DFT results

NbC(100) on top of LuNbO4(110) / r²SCAN+rVV10 with HSE06 band edges (remark: this method failed a lab check: a barrier's change between two metals on one substrate) / electron injection barrier: 1.35 eV / hole injection barrier: 3.85 eV
WN(0001) on top of CuAlSe2(103) / r²SCAN+rVV10 with HSE06 band edges (remark: this method failed a lab check: a barrier's change between two metals on one substrate) / electron injection barrier: 1.55 eV / hole injection barrier: 0.757 eV
InGaP2(001) covered by TiAl / r²SCAN with HSE06 band edges (remark: this method failed a lab check: a barrier's change between two contacts on one III–V crystal; this method failed a lab check: a barrier's change between two nitrides or other such compounds on Si or Ge) / electron injection barrier: 0.682 eV / hole injection barrier: 1.05 eV
TaC(100) on top of MgF2(110) / r²SCAN+rVV10 with HSE06 band edges (remark: this method failed a lab check: a barrier's change between two metals on one substrate) / electron injection barrier: 1.85 eV / hole injection barrier: 7.78 eV